Calculated properties

DFT (PBEsol) gives Pd2Cr3V3 in R32 an E_mix (ref. V3Pd and Cr3Pd, both Pm-3n) of -8.651 meV/atom, a polycrystalline Poisson's ratio ν (Hill average) of 0.184, a polycrystalline P-wave velocity of 5.158 km s⁻¹, a speed of sound (shear waves, polycrystal) of 3.210 km s⁻¹ and a θD^el of 449.4 K.